First-principles data

According to r2SCAN on HSE06 geometries, Ca on Y's site next to F on O's site in cubic Y2O3 (Ia-3) (charge +1, spin 1/2, on the Y site with 6 O at a mean 2.28 Å, about C1 symmetry, nucleus: Y with 6 O at 2.16 to 2.55 Å, 2.55 Å from the atom with the most spin) (remark: the isotropic part lacks core polarization) has an A_iso(⁸⁹Y) of 8.27 MHz and an Y-89 axial HFCC b (A∥ = a_iso + 2b) of -1.82 MHz.